The reaction O-H* + Ru(EtCp)2 → O-Ru(EtCp)* + EtCpH (Ru(EtCp)2 = bis(ethylcyclopentadienyl)ruthenium) on amorphous HfO2 with 6.7 OH per nm² (1.19 nm² cell, gas at 10 Pa) was studied in transition-state theory on HSE06-D3(BJ)//r²SCAN+rVV10 (remark: r2SCAN+rVV10 missed its lab check on sticking probabilities; crowded by its periodic images; one patch of a glass that a learned potential made), where its Arrhenius activation energy for reaction from the adsorbed state (250 °C) equals 2.32 eV and its log k (base 10, k in s⁻¹) for the surface reaction from the adsorbed state at 250 °C equals -10.5.
The reaction [O]* + MoCl5 → Cl* + [O]MoCl4 at a full inhibitor layer of butanoic acid (bound by nPrCOOH → C4H7O* + O* + ½ H2; 3.9 per nm²) on clean molybdenum (110) surface (cell footprint 1.54 nm², gas pressure set to 10 Pa) was studied in transition-state theory on optB88-vdW//r²SCAN+rVV10 (remark: not checked against measurements; the adsorbed precursor is ionized, so this holds only at about one per cell; with estimated vibrations), where its Arrhenius activation energy for reaction from the adsorbed state (400 °C) equals 0.89 eV and its log k (base 10, k in s⁻¹) for the surface reaction from the adsorbed state at 400 °C equals 5.4.
Within transition-state theory on rev-vdW-DF2//r²SCAN+rVV10, the reaction O-H* + HfCl4 → O-HfCl3* + HCl at a full inhibitor layer of 1,3-diisopropylimidazol-2-ylidene (bound by IiPr + H* → C9H17N2*; 0.7 per nm²) on a-SiO2 with an OH site density of 4.1 sites/nm² (cell footprint 1.45 nm², gas pressure set to 10 Pa) (remark: not checked against measurements; one patch of a glass that a learned potential made; the slab has a lower form; with estimated vibrations) is found to have an Arrhenius activation energy for reaction from the adsorbed state (250 °C) of 1.07 eV, a log k (base 10, k in s⁻¹) for the surface reaction from the adsorbed state at 250 °C of 2.8, a log10 of the backward rate constant (s⁻¹) at 250 °C of 4.5, an Arrhenius activation energy for desorption of the gaseous product at 250 °C of 0.27 eV, a log10 of the first-order rate constant for desorption of the gaseous product in s⁻¹ at 250 °C of 13.0 and a log10 of the reaction probability per impingement at T = 250 °C of 0.0.
Within transition-state theory on rev-vdW-DF2//r²SCAN+rVV10, the reaction O-H* + MoO2Cl2 → O-MoO2Cl* + HCl at a full inhibitor layer of trimethoxy(propyl)silane (bound by Si(nPr)(OMe)3 + H* → SiC5H13O2* + CH4O; 2.3 per nm²), less one molecule per cell, on hydroxylated m-ZrO2(-111) with 4.5 bridging OH/nm² (cell footprint 1.33 nm², gas pressure set to 10 Pa) (remark: not checked against measurements; an unconfirmed saddle; with estimated vibrations) is found to have an Arrhenius activation energy for reaction from the adsorbed state (400 °C) of 0.49 eV, a log k (base 10, k in s⁻¹) for the surface reaction from the adsorbed state at 400 °C of 9.5, a log10 of the backward rate constant (s⁻¹) at 400 °C of 8.4 and a log10 of the reaction probability per impingement at T = 400 °C of 0.0.